Simulation summary

Calculations on AgCa2GaS4 in Pmn21 with r²SCAN yield an average electron effective mass of 0.29 m0.
Calculations on Mg2CuAlSe4 in I-4 (at 6 GPa) with HSE06 yield an average electron effective mass of 0.20 m0.
Calculations on Hf2PtSe6 in R-3 with r2SCAN+D3(BJ) yield an average electron effective mass of 0.65 m0.
With PBEsol+D3+SOC, we obtain for fcc Xe in Fm-3m an average electron effective mass of 0.39 m0.
With r²SCAN, we obtain for LiCd2GaS4 in I-42m an average electron effective mass of 0.23 m0.
Calculations on Na2SeO4 in Cmcm with LDA yield an average electron effective mass of 0.52 m0.
With GLLB-SC, we obtain for AsGaCl6 in R-3 an average electron effective mass of 0.82 m0.
Calculations on Rb2SiH5F in I4mm with BEEF-vdW yield an average electron effective mass of 0.60 m0.
With PBEsol+D3(BJ), we obtain for CH4N2Te in Pnma an average electron effective mass of 1.22 m0.
Calculations on CsCrTeO6 in P312 (at 5 GPa) with HSE06 yield an average electron effective mass of 3.57 m0.
With r²SCAN, we obtain for SrAg2Te2 in C2/c an average electron effective mass of 0.23 m0.
Calculations on Hf2SnGeO8 in I-4m2 (+2.25% shear strain between [110] and [001]) with GLLB-SC yield an average electron effective mass of 0.47 m0.
With PBEsol, we obtain for SrSn3Ti4O12 in Amm2 (-1.5% uniaxial strain along [010], other dimensions held) (remark: doubtful) an average electron effective mass of 1.12 m0.
Calculations on Ba2SiO4 in P21/m (-3.6% biaxial strain in the (100) plane) with r2SCAN-L (remark: doubtful) yield an average electron effective mass of 0.50 m0.
With LDA, we obtain for tetragonal SrHfO3 in I4/mcm (-0.75% uniaxial strain along [110]) an average electron effective mass of 0.61 m0.
Calculations on Ba5Sb2OSe in P4/mmm with r2SCAN+D4 yield an average electron effective mass of 0.27 m0.